Calculated properties

Q: What does PET-OMat-S (machine-learned potential) give for K4BeP2 [R-3m, rhombohedral]?
A: The formation energy is -0.39 eV/atom.

Task: estimate the vdW-DF-cx result for Ta2NbRu3 [P4/mmm] (remark: doubtful: it includes the strain energy of another functional's geometry).
Answer: formation energy -0.27 eV/atom

Q: What does LDA give for Ta6SnSb [Pm-3]?
A: The formation energy is -0.13 eV/atom.

Task: estimate the PBE result for AuPdIn [F-43m].
Answer: formation energy -0.08 eV/atom

Task: estimate the MACE-MPA-0 (machine-learned potential) result for ordered In0.5Ga0.5Te [P4/mmm, tetragonal].
Answer: formation energy -0.28 eV/atom

Task: estimate the PET-MAD-S 1.6 (machine-learned potential) result for LaRuGa [P4/nmm, tetragonal].
Answer: formation energy -0.60 eV/atom

Task: estimate the MACE-MPA-0 (machine-learned potential) result for WTaSi [Ima2, orthorhombic].
Answer: formation energy -0.38 eV/atom

Q: What does PBEsol give for TaWNbRu [F-43m]?
A: The formation energy is -0.11 eV/atom.

Q: What does PBEsol give for ordered Mg0.5Zn0.5Se [P3m1, trigonal]?
A: The formation energy is -0.92 eV/atom.

Task: estimate the SevenNet-l3i5 (machine-learned potential) result for NbWMo [I4mm, tetragonal].
Answer: formation energy -0.11 eV/atom

Task: estimate the PET-MAD-S 1.6 (machine-learned potential) result for fluorite-type AuGa2.
Answer: formation energy -0.24 eV/atom

Q: What does optB88-vdW give for YRu2Si2 [I4/mmm]?
A: The formation energy is -0.86 eV/atom.

Q: What does r²SCAN give for HfWN [P3m1, trigonal]?
A: The formation energy is -0.72 eV/atom.

Task: estimate the MACE-MPA-0 (machine-learned potential) result for NiCuAl [I4mm, tetragonal].
Answer: formation energy -0.36 eV/atom

Q: What does PET-MAD-S 1.6 (machine-learned potential) give for In5Sn [R32, rhombohedral]?
A: The formation energy is 0.05 eV/atom.

Q: What does PBEsol give for Nb2CS MAX phase?
A: The formation energy is -0.94 eV/atom.

Task: estimate the LDA result for 211 MAX phase Nb2AlC (remark: doubtful: it includes the strain energy of another functional's geometry).
Answer: formation energy -0.58 eV/atom

Task: estimate the SevenNet-l3i5 (machine-learned potential) result for HfTiCN [P3m1, trigonal].
Answer: formation energy -1.23 eV/atom

Q: What does PBEsol give for SbAuPdSn [P3m1, trigonal]?
A: The formation energy is -0.33 eV/atom.

Task: estimate the PBE result for Ti3CN [R3m, rhombohedral] (remark: doubtful: it includes the strain energy of another functional's geometry).
Answer: formation energy -1.13 eV/atom

Q: What does r²SCAN give for Ca3PbSe4 [Pm-3m, cubic] (remark: doubtful: it includes the strain energy of another functional's geometry)?
A: The formation energy is -1.90 eV/atom.

Task: estimate the PBEsol result for ordered Sn0.375Ge0.625 [P-43m, cubic].
Answer: formation energy 0.04 eV/atom

Task: estimate the PBE result for ordered Al0.25In0.75 [Pm-3m, cubic].
Answer: formation energy 0.12 eV/atom

Task: estimate the PBEsol result for VZr2N3 [I4/mmm, tetragonal] (remark: not the ground state).
Answer: formation energy -1.62 eV/atom